DFT results

ωB97M-V//r2SCAN+rVV10 predicts that InMe3 adsorbed on bare α-quartz SiO2(0001), closed by siloxane bridges (coverage 0.70 per nm², intact) (remark: not checked against measurements) has an adsorption energy (negative if bound) of -0.58 eV. RPBE//r2SCAN+rVV10 gives the reaction Ni(CH3CN)2* + 2 Cl* → Ni vacancy + NiCl2(CH3CN)2(g) at a top Ni atom (originally bonded to 5 Cl) on NiCl$_{2}$(10-14) (1.44 nm² surface cell) (remark: not checked against measurements; another spin state is close in energy) a desorption energy of the etch product of 0.10 eV.